Calculated properties

| Compound | Space group | Case | Method | Remark | Result |
|---|---|---|---|---|---|
| Rh2As2TeSe | P21 | - | AM05 | - | average volume per atom 18.7 Å³/atom |
| tetragonal Co4 Ni4 Ti1 Zn4 Zr3 | I-42m | - | SevenNet-0 (machine-learned potential) | doubtful: it relaxed to a cell whose proportions differ from the given one's by over 8% | bulk elastic modulus 150 GPa |
| SrAg2GaGe | I4mm | - | hybrid DFT (HSE06) | - | electronic DOS in a window of about ±0.2 eV centered on the Fermi energy 0.322 states/eV per atom |
| tetragonal Hf5 Sb2 Sn1 (101) | I4/mcm | 12.5 Å film | r²SCAN+SOC | - | workfunction 3.92 eV |
| tetragonal Al4 In1 P5 | I-4m2 | - | DD-RSH-CAM | - | calculated largest energy gap near the Fermi level 2.330 eV; calculated electronic gap between occupied and empty levels 2.330 eV |
| tetragonal Al1 Pb2 Ti5 | I4/mcm | - | DFT (LDA) | - | calculated energy gap 0.00 eV |
| monoclinic O6 Pb1 Sn1 Sr2 (010) | P21/c | 8.8 Å film | HISS | - | calculated energy gap 2.78 eV |
| rhombohedral In1 Sc1 Se2 (11-20) | R-3m | 3.9 Å film | DFT-PBEsol | - | valence band maximum below the vacuum level 5.34 eV |
| KNaCd2Sb2 | P-3m1 | (11-20) surface, 9.6 Å film | OFR2 | - | calculated energy gap 0.77 eV |
| rhombohedral Co2 Fe1 Ni4 | R3m | - | MACE-MPA-0 (machine-learned potential) | - | c44 81.88 GPa; Poisson's ratio (Hill) 0.294; isotropic aggregate VP 6.083 km/s; S-wave velocity of the polycrystalline material 3.284 km/s; elastic-constant Debye temperature TD 489.2 K |
| triclinic La1 Rh1 Zn11 | P-1 | V_Zn^0 (next to 2 La, 1 Rh and 9 Zn), 26-atom cell | DFT (r2SCAN) | - | electronic DOS in a window of about ±0.4 eV centered on the Fermi energy 0.384 states/eV per atom |
| monoclinic Co1 Cu1 Fe1 Ge2 | P2/c | Au_Cu, 1 in 6 | SevenNet-l3i5 (machine-learned potential) | - | energy of substitution 0.45 eV |
| orthorhombic Ge1 Hf1 Mo1 (001) | Pnma | 12.4 Å film | BEEF-vdW | - | electronic DOS in a window of about ±0.2 eV centered on the Fermi energy 0.540 states/eV per atom |
| orthorhombic Ba1 Pt1 Te1 | Cmcm | - | DFT-PBEsol | - | bulk elastic modulus 65 GPa |
| tetragonal Al3 In1 Sr2 Zn4 | P-4m2 | Al_Zn^0 (site 1 of 3), 30-atom cell | DFT-PBEsol | - | electronic DOS in a window of about ±0.4 eV centered on the Fermi energy 0.356 states/eV per atom |
| cubic palladium diselenide | - | Al_Pd, 1 in 8 | r²SCAN+rVV10 | - | energy of substitution -0.61 eV |
| MgPt6Al | P4/mmm | neutral Mg-on-Pt antisite (next to 4 Al and 8 Pt), 32-atom cell | DFT (r2SCAN) | - | avg. 1NN radial relaxation around the defect (+ outward, − inward) -0.001 Å; maximum host-atom displacement Δr_max 0.100 Å |
| cubic Ir1 Sn2 | Fm-3m | In_Sn, 1 in 16 | vdW-DF3-opt2 | - | electronic DOS in a window of about ±0.4 eV centered on the Fermi energy 0.464 states/eV per atom |
| Ge4 Ir2 Ni1 | - | (001)-cut slab, about 11 Å thick (on the ordered crystal's own axes), with Pt for the outermost Ir | DFT (LDA) | - | electronic DOS in a window of about ±0.2 eV centered on the Fermi energy 0.422 states/eV per atom |
| NaSO2Br | P21/m | - | DFT (r2SCAN) | doubtful: it relaxed to a cell whose proportions differ from the given one's by over 8% | hole effective mass (harmonic mean over directions) 2.355 m₀; shear modulus (VRH average) 3.92 GPa; Young's modulus E in the Hill approximation 10.72 GPa; Poisson's ratio (Hill) 0.366; isotropic aggregate VP 2.666 km/s |
| rhombohedral Al1 As2 Ga4 P3 | R3m | - | TM | doubtful: it includes the strain energy of another functional's geometry | formation energy from the elements -0.36 eV atom⁻¹ |
| monoclinic Co2 Ge4 Hf3 (010) | C2/m | 6.0 Å film | DFT (LDA) | doubtful: it includes the strain energy of another functional's geometry | surface energy 2.08 J/m² |
| Y2CrMnO6 | P21/c | - | vdW-DF2 | not the ground state | maximum spin magnetic moment on a single atom 3.538 μB |
| tetragonal La2 Mg1 Y1 (110) | P4mm | 10.4 Å film | DFT (r2SCAN) | - | workfunction 3.01 eV |